{"formula": "bare α-Al2O3(0001)", "case": "reaction AlMe3 → AlMe2* + Me* (dissociative adsorption), in-plane supercell area of 1.37 nm²", "xc": "r2SCAN+rVV10", "remark": "the path is probably at a poor site", "zero-point correction to the reaction energy (from the separated reactants to the product) [eV]": 0.07}
{"formula": "Mo(110) with 0.9 F per nm² on its terrace", "case": "etch step *MoF4 + *F → MoF5(g) (the Mo is an adatom, and takes F from the terrace), 1.12 nm² cell", "xc": "r2SCAN+rVV10", "remark": "the open-shell product is less sure", "ΔZPE of reaction with the products at infinite separation [eV]": 0.00}
{"formula": "otherwise clean Si(001)-(2×1) with a Ge top layer", "case": "reaction Si2H5* → SiH2* + SiH3* (decomposition of an adsorbed fragment; the group's SiH3 moves to a surface Ge atom that is three or more bonds from its site, and its Si atom bonds to a surface Ge atom that is two bonds from its site) at the two atoms of one dimer (Ge-Si2H5 and Ge-H), A = 2.36 nm² per surface cell", "xc": "r2SCAN+rVV10", "remark": "a state with two lone dangling bonds may have a lower, spin-polarized form", "zero-point energy correction to the reaction energy [eV]": 0.02}
{"formula": "non-crystalline Si3N4 with surface concentrations [NH2] = 4.3 nm⁻² and [NH] = 4.3 nm⁻²", "case": "etch step (*N)3SiF + HF(g) → (*N)2SiF2 + *NH (HF breaking the Si-N back bond), Si site with initial bond lengths Si-F 1.61 Å and Si-N 1.74, 1.74, 1.75 Å, breaking the 1.75 Å bond, 1.16 nm² cell", "xc": "r2SCAN+rVV10", "remark": "its edge-sharing tetrahedra may be unusually reactive; one patch of a glass that a learned potential made; one site of one small amorphous model; the surface is metastable, as it has a lower form", "zero-point vibrational energy (ZPVE) contribution to the reaction energy from isolated reactants to product [eV]": 0.16}
{"formula": "hydroxylated α-cristobalite SiO2(101) with 4.9 single silanols per nm²", "case": "reaction O-H* + Hf(NEtMe)4 → O-Hf(NEtMe)3* + HNEtMe (first ligand exchange), A = 1.63 nm² per surface cell", "xc": "r2SCAN+rVV10", "remark": "other bonds change too", "ΔE_ZPE of the overall reaction, from separated reactants to separated products [eV]": 0.06}
{"formula": "fluorinated monoclinic ZrO2(-111), with 18.0 F per nm²", "case": "etch step *ZrF5 + HCl(g) → *ZrF5-Cl + H (on 1 O) (HCl splitting its H-Cl bond), simulation cell of 1.33 nm²", "xc": "r2SCAN+rVV10", "remark": "a surface atom is also pulled from its site; other bonds change too; the product isn't quite the equation's; the surface is metastable, as it has a lower form", "zero-point vibrational energy (ZPVE) contribution to the reaction energy from isolated reactants to product [eV]": 0.16}
{"formula": "amorphous MgSiO3", "case": "reaction Mg-O + HF → Mg-F + H-O of one molecule with one Mg-O bond, at one 2.03 Å bond picked as typical, with the attacked Mg bonded to 5 O, and the leaving O to 1 Si and 2 Mg at angles of 121° and 124° to the bond", "xc": "r2SCAN+rVV10", "remark": "a learned potential made the glass; other bonds change too; the molecule falls apart with no barrier; the attacked bond doesn't fully break", "ZPE(products) − ZPE(free reactant molecule) − ZPE(empty glass) [eV]": 0.12}
{"formula": "bare Ge(100), with buckled dimers (p(2×2))", "case": "etch step Br2(g) → 2 Br (each on 1 Ge) (Br2 breaking its Br-Br bond), 1.28 nm² cell", "xc": "r2SCAN+rVV10", "zero-point vibrational energy (ZPVE) contribution to the reaction energy from isolated reactants to product [eV]": 0.03}
{"formula": "BPSG (Si28B6P4O75 model, Si:B:P = 14:3:2)", "case": "reaction Si-O + NH3 → Si-NH2 + H-O of one molecule with one Si-O bond, one representative site, d(Si–O) = 1.64 Å, ∠Si–O–Si = 128°, attacked Si bound to 4 O, leaving O to 2 Si", "xc": "r2SCAN+rVV10", "remark": "the glass is a bond-switching model", "ZPE(products) − ZPE(free reactant molecule) − ZPE(empty glass) [eV]": 0.07}
{"formula": "Si(100)-(2×1):F with one F on each dimer atom", "case": "etch step (*Si)2(*SiF)SiF + F2(g) → (*Si)2SiF2 + *SiF2 (F2 breaking the Si-Si dimer bond), surface area of 1.18 nm² per cell", "xc": "r2SCAN+rVV10", "change in zero-point energy from the separated reactants to the product [eV]": 0.09}
{"formula": "amorphous AlN", "case": "reaction Al-N + H2O → Al-OH + H-N of one molecule with one Al-N bond, at one 1.86 Å bond picked for a low transition state, with the attacked Al bonded to 4 N, and the leaving N to 4 Al at angles of 86°, 107° and 162° to the bond", "xc": "r2SCAN+rVV10", "remark": "a learned potential made the glass; other bonds change too; the molecule falls apart with no barrier; the attacked bond doesn't fully break", "ZPE(products) − ZPE(free reactant molecule) − ZPE(empty glass) [eV]": 0.10}
{"formula": "4H-SiC(0001), with one H on each top Si atom", "case": "etch step (*C)3SiH + O(g) → (*C)3Si• + OH(g) (O• taking H), 0.98 nm² cell", "xc": "r2SCAN+rVV10", "remark": "on the hexagonally stacked one of this polytype's two terraces; other bonds change too", "ZPE contribution to the overall reaction energy (reactants and products both separated) [eV]": -0.01}